* NiRuSi2U (P4/nmm, #129): DFT-r2SCAN incompressibility 159 GPa
* Fe2OF4·2H2O (Cmce, #64): r2SCAN+U maximum on-site magnetic moment 3.77 μB, magnetisation μ0M 0.00 T, lowest energy among non-FM spin configurations, referenced to FM -244 meV per magnetic atom
* HfOsB (P-62m): DFT-r2SCAN calculated density 16.07 g/cm^3, energy relative to competing phases 26 meV/atom, cohesive energy (E_coh) 7.66 eV per atom, D(EF) 0.22 per eV per atom
* LuO(OH) (lutetium oxyhydroxide) (Pnma, #62): r2SCAN+D4 net magnetic moment μ 0.00 Bohr magnetons per atom
* AuLiTe (P4/nmm, #129): DFT-r2SCAN calculated density 7.95 g/cm^3, cohesive energy (E_coh) 2.84 eV per atom
* Fe2GdGe2 (I4/mmm, #139): DFT-r2SCAN calculated density 8.14 g/cm^3, energy relative to competing phases -22 meV/atom, cohesive energy (E_coh) 4.67 eV per atom, D(EF) 0.34 per eV per atom
* AlReSi (Fdd2, #43): DFT-HSE06 calculated smallest valence-to-conduction band separation at the same k-point 1.24 eV
* BaCu4CdO4 (C2221): DFT-r2SCAN ΔHf -1.11 eV per atom
* C3NbSbTa4 (P-3m1, #164): r2SCAN+rVV10 ΔHf -0.62 eV per atom
* RbFeCr2O8 (C2/m): DFT-r2SCAN calculated smallest valence-to-conduction band separation at the same k-point 1.72 eV
* La2MgVO6 (P21/c): r2SCAN+U net magnetic moment μ 0.00 Bohr magnetons per atom
* AgAs3Li4Mn2 (Imm2, #44): DFT-HSE06 mean atomic volume 17.4 Å³/atom